Simulation summary

optB88-vdW run on K5AgO2Po in P4/mmm, #123 finished: effective mass of electrons = 0.47 m₀
HSE06 run on CsRbBr2F2 in I4mm finished: effective mass of electrons = 1.23 m₀
vdW-DF-cx run on LaYTl2Te3S in Pm, #6 (remark: doubtful) finished: effective mass of electrons = 0.74 m₀
PBEsol run on In6GaP7 in R3m, #160 finished: effective mass of electrons = 0.06 m₀
r2SCAN+SOC run on Sn4S7Te in R3m finished: effective mass of electrons = 0.40 m₀
HSE06 run on Mg2Si2PAs3 in C2, #5 finished: effective mass of electrons = 0.33 m₀
r2SCAN run on SrZnC2O6 in R-3, #148 finished: effective mass of electrons = 0.93 m₀
BLYP+D3(BJ) run on Rb2PI5 in I4mm finished: effective mass of electrons = 0.46 m₀
r2SCAN run on KIrF6 in R-3m, #166 (remark: doubtful) finished: effective mass of electrons = 6.19 m₀
PBEsol run on LiZrRuSb in F-43m finished: effective mass of electrons = 0.51 m₀
SOGGA11 run on RbLiGeF6 in P312, #149 finished: effective mass of electrons = 0.70 m₀
HISS+SOC run on Cd4MgS3Te2 in R3m, #160 finished: effective mass of electrons = 0.17 m₀
HSE06 run on MgHgPb2P4 in I-4, #82 finished: effective mass of electrons = 0.03 m₀
r2SCAN+SOC run on SrCa2As2 in P-3m1 finished: effective mass of electrons = 0.71 m₀
N12 run on CsTl2BiF6 in R3, #146 finished: effective mass of electrons = 1.18 m₀
r2SCAN run on In3Ga2AsP4 in R3m, #160 finished: effective mass of electrons = 0.08 m₀